Computed values

* Cu6InO8 in Fm-3m, cubic: HSE06 hybrid DFT calculated band gap 0.71 eV
* Ca3RuO6 in R-3: HSE06 hybrid DFT calculated band gap 0.97 eV